{"compound": "InZnAg6Sr2", "space_group": "C2/m", "method": "r2SCAN", "bare Drude plasma energy [eV]": 4.13, "lowest of the three principal unscreened plasma energies [eV]": 3.30, "lowest plasmon excitation energy [eV]": 8.00, "LSPR quality factor −ε′/ε″ (λ = 633 nm)": 1.0, "solar absorptance at zero transmittance [%]": 25, "visible light transmittance of a 10 nm film [%]": 37}
{"compound": "BiAu3Ba2", "space_group": "Fmmm", "method": "r2SCAN", "bare Drude plasma energy [eV]": 2.69, "lowest of the three principal unscreened plasma energies [eV]": 0.90, "lowest plasmon excitation energy [eV]": 9.84, "LSPR quality factor −ε′/ε″ (λ = 633 nm)": 0.08, "solar absorptance at zero transmittance [%]": 54, "visible light transmittance of a 10 nm film [%]": 43}
{"compound": "BiScCa", "space_group": "I4/mmm", "method": "r2SCAN+rVV10", "bare Drude plasma energy [eV]": 2.27, "lowest of the three principal unscreened plasma energies [eV]": 1.06, "lowest plasmon excitation energy [eV]": 12.71, "solar absorptance at zero transmittance [%]": 64, "visible light transmittance of a 10 nm film [%]": 43, "width of the energy range where the principal components of Re ε differ in sign [eV]": 0.08}
{"compound": "Ni2CoLa", "space_group": "R-3m", "method": "r2SCAN", "bare Drude plasma energy [eV]": 3.60, "lowest of the three principal unscreened plasma energies [eV]": 2.73, "lowest plasmon excitation energy [eV]": 9.09, "LSPR quality factor −ε′/ε″ (λ = 633 nm)": 0.06, "solar absorptance at zero transmittance [%]": 41, "visible light transmittance of a 10 nm film [%]": 23}
{"compound": "Al2Zn3Cu4", "space_group": "P-3m1", "method": "r2SCAN", "bare Drude plasma energy [eV]": 8.06, "lowest of the three principal unscreened plasma energies [eV]": 7.55, "lowest plasmon excitation energy [eV]": 15.10, "solar absorptance at zero transmittance [%]": 31, "visible light transmittance of a 10 nm film [%]": 13, "width of the energy range where the principal components of Re ε differ in sign [eV]": 0.00}
{"compound": "AlFeHf4", "space_group": "P4/mcc", "method": "r2SCAN", "bare Drude plasma energy [eV]": 2.55, "lowest of the three principal unscreened plasma energies [eV]": 2.17, "lowest plasmon excitation energy [eV]": 15.97, "LSPR quality factor −ε′/ε″ (λ = 633 nm)": 0.04, "solar absorptance at zero transmittance [%]": 44, "visible light transmittance of a 10 nm film [%]": 29}
{"compound": "BiPdSr", "space_group": "Pnma", "method": "r2SCAN+rVV10", "bare Drude plasma energy [eV]": 3.22, "lowest of the three principal unscreened plasma energies [eV]": 2.56, "lowest plasmon excitation energy [eV]": 11.96, "solar absorptance at zero transmittance [%]": 56, "visible light transmittance of a 10 nm film [%]": 40, "width of the energy range where the principal components of Re ε differ in sign [eV]": 0.00}
{"compound": "Co3Mn5", "space_group": "Cmmm", "method": "r2SCAN", "bare Drude plasma energy [eV]": 2.55, "lowest of the three principal unscreened plasma energies [eV]": 2.48, "lowest plasmon excitation energy [eV]": 8.74, "solar absorptance at zero transmittance [%]": 43, "visible light transmittance of a 10 nm film [%]": 21, "width of the energy range where the principal components of Re ε differ in sign [eV]": 0.00}